Calculated properties

Ru(0001)/IrAl(110) contact with hcp Ru below and CsCl-type IrAl above, listed from the bottom up, matched at 10:5 surface cells, strained by up to 2.4%, close-packed rows parallel
functional: LAK + Landauer transport
remark: the same calculation in r2SCAN missed its lab check on sharp joins of pure metals; an idealized interface
areal resistance: 8.34 fΩ m²
average probability that an electron coming from the lower Ru is reflected: 94.3 %
mean R for electrons entering the interface from the upper IrAl: 66.0 %
specific Landauer conductance (per unit area): 0.09614 ×10¹⁵ S/m²

fragmentation of adsorbed CH₃NH into CH₃ and NH adspecies on Si-terminated t-WSi₂(112)
functional: optB88-vdW//rev-vdW-DF2
remark: not checked against measurements
Δ_rE for separately adsorbed species: -0.82 eV

an extra Ta atom in amorphous W4N, relaxed from the largest voids, mean over sites
functional: RPBE on r²SCAN geometries
remark: the same calculation in r2SCAN missed its lab check; a learned potential made the glass; single hops understate the barrier to diffusion
migration barrier of the lowest-energy single hop, relative to its starting site: 2.58 eV
E_sol at the TS of the minimum-barrier hop (vs. bulk Ta): 2.95 eV

N on S's site beside N on S's site in the same plane in free-standing monolayer 2H-WS2
functional: HSE06
remark: not checked against measurements
association energy (energy released on pairing) for neutral defects: 0.22 eV

InGaZnO4 (P2/m), Zn on Ga's site next to Zn on Ga's site, Ga and Zn ordered in rows, charge +1, spin 3/2, about Cs symmetry, nucleus: Zn with 4 O at 1.95 to 2.00 Å, part of the defect, 2.52 Å from the atom with the most spin
functional: DD-PBE0 on HSE06 geometries
C_Q(⁶⁷Zn): 4.93 MHz
local spin population from Voronoi analysis: 0.010 electrons

Ti₅CuSb₃ (P6₃/mcm, no. 193), r2SCAN structure
functional: LAK
ρ₀λ product along a (constant mean free path approximation): 32.4 ×10⁻¹⁶ Ω m²
ρ₀λ product along c (constant mean free path approximation): 14.6 ×10⁻¹⁶ Ω m²
product of bulk resistivity and electron mean free path ρ_0λ (constant λ, conductivity averaged over directions): 23.0 ×10⁻¹⁶ Ω m²

wurtzite Al0.67Sc0.33N with Ti on 4.17% of the cation sites and C on 4.17% of the anion sites, stress-free, one quasi-random Al30Sc16Ti2C2N46 cell, uniform polarization reversal through the layered hexagonal structure
functional: r²SCAN+rVV10
remark: not checked against measurements
polarisation switching barrier: 71.9 meV per formula unit
energy of the switched state referenced to the as-built state, dopants staying on the same sites: 9.2 meV per formula unit
P_s = ΔP/2 along the c axis: 105.3 μC/cm²

diamond cubic Si (Fd-3m), Al on Si's site next to Au on Si's site, charge +1, spin 1/2, about Cs symmetry, nucleus: Si with 4 Si at 2.33 to 2.36 Å, 6.17 Å from the atom with the most spin, mean of 2 alike
functional: DD-PBE0 on HSE06 geometries
remark: the isotropic part lacks core polarization
Si-29 contact hyperfine constant: -6.10 MHz
b(²⁹Si) (A∥ = a + 2b): -3.77 MHz